rutile SnO2 in P42/mnm, In on Sn's site next to In on Sn's site, charge 0, spin 1, about Cs symmetry, nucleus: Sn with 6 O at 2.01 to 2.16 Å, 5.13 Å from the atom with the most spin / PBEsol on HSE06 geometries (remark: not a gapped ground state in this method; the isotropic part lacks core polarization) / isotropic ¹¹⁹Sn hyperfine coupling constant A_iso 78.6 MHz / anisotropic ¹¹⁹Sn hyperfine coupling constant b (A∥ = a + 2b) 2.03 MHz